compound & system & method & remark & ¹⁷O quadrupolar coupling constant C_Q [MHz] \\
\hline
low-density a-InGaZnO₄ (ρ = 5.53 g/cm³) & O atom (bonded to 2 In, 1 Ga and 1 Zn at 1.87 to 2.43 Å), melt-quench model no. 4, without defects & HSE06 on r2SCAN geometries & such values missed their lab check; a learned potential made the glass & -2.86 \\